| Compound | Symmetry | Case | Functional | Remark | Result |
|---|---|---|---|---|---|
| C-substituted AlN (P63mc, Al-site dopant fraction 1.39%, dopant density 6.7×10²⁰ cm⁻³) | - | periodic array of neutral dopants, undoped r2SCAN lattice, site symmetry m, no SOC | TASK on r2SCAN geometries | not checked against measurements; another form is close in energy, and other methods may prefer it | calculated lowest majority-spin in-gap impurity band centre, E − E_VBM 0.96 eV; calculated lower edge of the lowest majority-spin in-gap impurity band relative to the VBM 0.95 eV; calculated top of the lowest majority-spin impurity band in the gap above the valence band edge 0.98 eV; fractional occupation of the lowest-energy majority-spin impurity band in the gap 100 %; localisation on the C atom of the lowest majority-spin in-gap impurity band 0.0 %; percentage of the lowest majority-spin in-gap impurity band on the neighbors of C 69 % |
| polar orthorhombic (Pca21) ZrO2 with Sc on 12.5% of the cation sites and compensating vacancies on 3.12% of the O sites | - | (001) film at 0% biaxial strain, one quasi-random Zr28Sc4O62 cell, lowest unconstrained path found for polarization reversal in 32 formula units | PBEsol | not checked against measurements | transition-state energy for polarization switching, relative to the initial polar state 10.4 meV per formula unit |
| third transition state in the aqueous cleavage of the Ta-N bond of TaO(OH)2-NHTaO(OH)2 (a cluster model of the oxidised surface of a nitride of Ta) by HF2⁻ | - | 3 further explicit waters, etchant at 1 mol/L, a path on which the metal first binds the new group; at this point: Ta-N breaks | ωB97M-V/SMD//B3LYP-D4 | - | Wiberg bond index of the Ta–N bond to the leaving group 0.04; central Ta atomic charge (IAO) 2.01 e; IAO charge on the leaving N -0.95 e |
| clean GaP (001) 2×4 mixed-dimer structure | - | reaction PH2C(CH3)3(g) → PHC(CH3)3* + H* (dissociative adsorption; PHC(CH3)3 goes to the Ga atom and H to the P atom) at the two atoms of one dimer (bare Ga and bare P), 2.36 nm² surface cell | r2SCAN+rVV10 | not checked against measurements | adsorption energy E_ads of the reactant (negative = exothermic) -1.13 eV; energy of reaction from isolated reactants to product -1.05 eV |
| ZB indium(III) arsenide | - | Ni at the In position (NiIn), charge-neutral, N↑ − N↓ = 3 | PBEsol | from a small supercell, whose images affect the defect strongly; the host's gap nearly or wholly closes in this functional; sensitive to a small gap between the defect's levels | on-site IFC of Ni (softest axis) 8.1 eV/Å²; middle eigenvalue of the on-site force-constant matrix of Ni 8.1 eV/Å²; on-site force constant of Ni along the stiffest direction 8.2 eV/Å² |
| product complex of the gas-phase protolysis Ru(Me-amd)2(CO)2 + CH3CH(CH3)OH → Ru(CH3CH(CH3)O)(Me-amd)(CO)2 + HMe-amd | - | singlet; HMe-amd: N,N'-dimethylacetamidine, Me-amd: N,N'-dimethylacetamidinate | r2SCAN-D4//ωB97X-D3(BJ) | not checked against measurements | H(298 K) − ΣH(free reactants, 298 K) -62.2 kJ/mol |
| amorphous gallium-zinc oxide (1:5 Ga:Zn) | - | O atom (neighbours Ga at 1.91 Å (which has 3 O), Zn at 2.00 Å (4 O), Zn at 2.00 Å (4 O), Zn at 2.17 Å (4 O); 2.48 Å from the defect) at an O vacancy (charge 0; the missing O was bonded to 1 Ga and 3 Zn; nearest metals Ga at 1.4 Å, Zn at 1.7 Å, Zn at 2.0 Å, Zn at 2.3 Å and Zn at 3.4 Å), spectral broadening 1 eV, measured ZnO peak used as the energy calibration standard | r2SCAN with half a core hole | such values missed their lab check; a learned potential made the glass | O K-edge absorption onset at a cross section of 0.25 Mb 532.07 eV; intensity-weighted mean energy of the O K-edge absorption (528–548 eV) 538.69 eV; energy position of peak 1 of 2 in the O K-edge X-ray absorption near-edge structure 536.3 eV; E_peak (O K-edge XAS, 2nd of 2 peaks) 539.1 eV |
| interstitial H near the HfO₂/In-terminated InAs(001) interface | - | 7.1 Å into the InAs from interface 2, the lower cation-terminated (001) face of InAs against HfO2, bonded to 1 As at charge +1, bonded to 1 In at charge -1 | HSE06 | one site in one model; one charge is only metastable; its depth differs with its charge; this method missed its lab check; includes rebonding | mass-weighted atomic displacement on charge capture or emission, ΔQ (+1/-1) 12.7 amu^½ Å |
| gas-phase dissociation SnCl3(SMe)⁺ → SnCl3 + SMe⁺ (rearranged) | - | - | ωB97M-V//ωB97X-D3(BJ) | not checked against measurements | fragmentation energy at 0 K 1.24 eV |
| bare W(110) | - | Ga atom (in C2H6Ga; bonded to 2 C, and to 4 W of the surface) of the adsorbed product of the step GaMe3 → GaMe2* + Me*, coverage 0.88 per nm² | RPBE ΔSCF on r2SCAN+rVV10 geometries | not checked against measurements; the product may have lower forms | work-function-corrected Ga 2p3/2 core-level shift relative to Ga bonded to 3 C in gaseous GaMe3 (adsorbate-free surface Φ added) -2.22 eV |
| Hf(CH₃)I₃···Ga(CH₃)₂I product complex formed by gas-phase ligand exchange between HfI₄ and Ga(CH₃)₃ | - | spin multiplicity 1 | PBE0-D3(BJ)//ωB97X-D3(BJ) | not checked against measurements | H(298 K) − ΣH(free reactants, 298 K) -53.1 kJ/mol |
| substitutional S at a top-layer Si site of the Si/Ti-terminated TiSi(210) surface | - | in the b < c < a setting | r2SCAN+rVV10 on rescaled rev-vdW-DF2 geometries | the same calculation in rev-vdW-DF2 missed its lab check on pure metals | E_f(S_Si) referenced to H₂S(g) − H₂(g) and solid Si -1.56 eV; segregation energy relative to the equivalent site 5.0 Å below the surface (negative if this site is favored) -1.77 eV |
| wurtzite ZnO | - | Tc on Zn's site, in its lowest form at each charge | DD-r2SCAN | not checked against measurements | relaxation volume at charge +1, Fermi level at the top of the valence band 10.0 Å^3; relaxation volume ΔV_rel of the +1 charge state, Fermi energy at the conduction band edge 12.4 Å^3; formation energy shift per percent of tensile biaxial (001) strain, q = +1, at EF = EV -216 meV/%; dE_f/dε for uniaxial stress ∥ [100] (ε > 0 in tension, q = +1, EF = E_VBM, min. over orientations) -84 meV/%; formation energy change per unit tensile strain under [100] uniaxial stress, highest value over orientations, q = +1, EF at the valence band maximum -47 meV/% |
| dissociation of adsorbed Al(CH₃CH(CH₂)CH₃)F into adsorbed AlF and CH₃CH(CH₂)CH₃ on Al-terminated NiAl(100) | - | - | rev-vdW-DF2 | this method missed its lab check; the saddle has no imaginary mode on a rigid slab; the barrier may be too low, as DFT didn't follow the whole path | Ea from the adsorbed reactant 0.38 eV |
| GeH₄ on NH₂/H-terminated Si(100)-(2×1), one of each per dimer, with the NH₂ groups all on one side of the dimer row | - | associative (non-dissociative) adsorption at 0.85 nm⁻² | r2SCAN+rVV10 | - | closest-contact distance between adsorbate Ge and surface H atoms not bonded to each other 3.00 Å; maximum adsorption-induced Ge–H bond length change 0.005 Å |
| bare monoclinic HfO2(-111) | - | N atom (bonded to H and 2 C, and to Hf of the surface) of intact adsorbed HNMe2, coverage 0.76 per nm² | r2SCAN on r2SCAN+rVV10 geometries | - | ground-state q_Bader(N) -1.25 e; Bader charge of N with the core hole (hole charge included) -1.24 e; Bader electrons gained by the adsorbate upon core-hole creation (overestimates the charge transfer) 0.17 |
| a-Ga₂O₃ | - | O atom (bonded to 3 Ga; 2.67 Å from the defect) at an O vacancy holding one H (charge +1; as H on metal; the missing O was bonded to 3 Ga; nearest metals Ga at 1.7 Å, Ga at 1.9 Å, Ga at 2.3 Å, Ga at 3.0 Å and Ga at 3.7 Å) | r2SCAN | such values missed their lab check; a learned potential made the glass | ¹⁷O QCC (C_Q) 6.82 MHz; η (EFG) 0.28 |
| Si₃N₄/Al₀.₂₅Ga₀.₇₅N system (polar Al₀.₂₅Ga₀.₇₅N orientations) | - | N vacancy (charge -1; 5.3 Å into the amorphous Si3N4 from the interface at the N face (000-1) of Al0.25Ga0.75N; nearest its centre are Si at 1.3 Å, Si at 1.8 Å and Si at 1.9 Å) in a stack | PBEsol on HSE06 geometries | atoms' shifts narrowly missed their lab check; one small model of the interface | initial-state Si 2p BE with the defect minus that without it, for one atom 1.3 Å from the defect center -1.11 eV; initial-state Si 2p BE with the defect minus that without it, for one atom 1.8 Å from the defect center -1.53 eV; initial-state Si 2p BE with the defect minus that without it, for one atom 1.9 Å from the defect center -1.19 eV; initial-state N 1s BE with the defect minus that without it, for one atom 2.4 Å from the defect center -0.65 eV; initial-state N 1s BE with the defect minus that without it, for one atom 2.6 Å from the defect center -0.71 eV; initial-state N 1s BE shift due to the defect for the atom with the lower of 2 distinct values 2.7 Å from its center -0.33 eV |
| baddeleyite (zirconium dioxide) | - | C–Ge complex (CO–GeZr), charge -1, spin 1/2, on the O site with 4 Zr at a mean 2.21 Å, about C1 symmetry, nucleus: O with 3 Zr at 2.08 to 2.15 Å, 2.61 Å from the atom with the most spin | PBEsol on HSE06 geometries | this charge is never the stable one | isotropic part of the ¹⁷O hyperfine tensor -18.6 MHz; ¹⁷O anisotropic hfi parameter (A∥ − a)/2 -13.3 MHz; ¹⁷O quadrupolar coupling constant CQ 1.13 MHz; Voronoi spin population of the atom 0.087 electrons |
| gas-phase reaction WOF4(NCMe) → WOF4 + MeCN | - | NCMe: acetonitrile | a collision-limit estimate on r2SCAN-D4//PBE0-D3(BJ) | not checked against measurements | log10 of the upper limit to the high-pressure-limit rate constant (s⁻¹) at 200 °C 9.3; log10 of the upper limit to the high-pressure-limit rate constant (s⁻¹) at 300 °C 10.7; log10 of the upper limit to the high-pressure-limit rate constant (s⁻¹) at 400 °C 11.7 |
| initially bare Al(100), after adsorbing 6.3 Br per nm² | - | reaction 1/2 Br2(g) → Br(surface), 1.27 nm² cell | r2SCAN+rVV10 | this method missed its lab check; a rebuilt layer, which a real surface needn't reach | mean energy change of the reaction on going from zero to this coverage -2.03 eV; mean energy change of the reaction on going from 3.1 nm⁻² to this coverage -2.02 eV |
| amorphous In-Ga-Zn oxide (In:Ga:Zn = 1:1:4) | - | In atom (bonded to 6 O; 3.96 Å from the defect) at an O vacancy holding one H (charge -1; as H on metal; the missing O was bonded to 1 In and 2 Zn; nearest metals Zn at 1.6 Å, Zn at 1.8 Å, In at 1.8 Å, In at 2.8 Å and Zn at 2.8 Å) | LAK on r2SCAN geometries | such values missed their lab check, which had only other elements; a learned potential made the glass; metals trap two of the electrons, and in HSE06 such forms are almost never as stable as charge +1 | nuclear quadrupole interaction constant C_Q(¹¹⁵In) 168 MHz |
| monolayer of WSe2 | - | one impact of a neutral 25 eV Kr atom, incident along the normal, aimed at a point 0.1 Å from the highest W atom, on a line that passes 1.84 Å from Se at the top and 1.87 Å from Se at the top, slab at 0 K, depths below the host's highest atom, negative above it | r2SCAN molecular dynamics | one trajectory, not a mean | shortest projectile–atom distance in the 78.8 fs snapshot 2.44 Å; shortest projectile–atom distance in the 114.7 fs snapshot 3.15 Å; shortest projectile–atom distance in the 141.5 fs snapshot 3.13 Å; shortest projectile–atom distance in the 164.7 fs snapshot 3.33 Å; shortest projectile–atom distance in the 186.3 fs snapshot 3.87 Å |
| wurtzite aluminum nitride | #186 | Sb at the N position (SbN), charge -1, spin 1/2, about Cs symmetry, nucleus: N with 4 Al at 1.86 to 1.92 Å, 1.92 Å from the atom with the most spin, mean of 2 alike | r2SCAN on HSE06 geometries | - | ¹⁴N nuclear quadrupole coupling constant -1.06 MHz; Voronoi spin population of the atom 0.057 electrons |